Simulation summary

Within Boltzmann equation in PET-MAD, on a structure that the potential relaxed and DFT didn't, Ba₂ZnBi₂ in #72 (temperature: 300) is found to have a share of the lattice thermal conductivity that is tunnelling between modes at 300 K by the Boltzmann equation in a learned potential of 8 %, a share of the heat-carrying phonons' scattering that is by four-phonon collisions at 300 K by the Boltzmann equation in a learned potential of 8 % and a free path beyond which half of the heat is carried at 300 K by the Boltzmann equation in a learned potential of 15.4 nm.